With SevenNet-l3i5 (machine-learned potential), we obtain for the indium carbide InC [Fm3̄m, No. 225] (cell parameters taken from InN) a Voigt–Reuss–Hill shear modulus of 41.89 GPa, a Young's modulus E in the Hill approximation of 117.7 GPa, a C11 of 237.9 GPa, a C12 of 188.4 GPa, a C44 of 59.61 GPa and a polycrystalline Poisson's ratio ν (Hill average) of 0.404.
With LAK, we obtain for cubic double perovskite MgSr₂TeO₆ [Fm3̄m, No. 225] a calculated minimum direct band gap of 3.581 eV.
With MACE-MPA-0 (machine-learned potential), we obtain for intermetallic Mo₁₂Pt₂AgAl [P2/m, No. 10] a lowest Γ-point phonon frequency excluding acoustic modes (imaginary reported as negative) of 38.92 cm-1.
Calculations on Cu₆In₃Al₂GaO₁₂ [P3̄1m, No. 162] (under biaxial strain of +2% in the (0001) plane) with PBE yield a mean atomic volume of 12.7 A^3/atom.